Computed values

| compound | system | method | remark | mean energy of the lowest minority-spin Ce f level in the conduction band (above the valence band edge) [eV] | bottom of the lowest minority-spin Ce f level in the conduction band (above the valence band edge) [eV] | top of the lowest minority-spin Ce f level in the conduction band (above the valence band edge) [eV] | filling of the lowest minority-spin Ce f level in the conduction band [%] | share on Ce of the lowest minority-spin Ce f level in the conduction band [%] |
|---|---|---|---|---|---|---|---|---|
| InGaZnO4 (R3m) with Ce on 25% of the Ga sites (3.1×10²¹ cm⁻³) | crystal with Ga and Zn in separate layers, periodic array of neutral dopants, at the undoped r2SCAN lattice, no spin-orbit coupling | r2SCAN meta-GGA | not checked against measurements; its carriers are neither clearly free nor bound | 3.87 | 3.55 | 3.95 | 0.0 | 76 |